DFT results

compound & system & theory & remark & ground-state QTAIM charge of Ti [e] & Bader charge of Ti with the core hole (hole charge included) [e] \\
\hline
bare TiN(111), ending in Ti & surface Ti atom (bonded to 3 N, and to 3 O of the adsorbate; 0.1 Å above the adsorbate-free surface's top heavy atom) beside reacted RuO4 (split into Ru (on Ti) and 4 × O (on Ti)), coverage 1.08 per nm² & r²SCAN on r²SCAN+rVV10 geometries & other products may be lower & 2.03 & 1.64 \\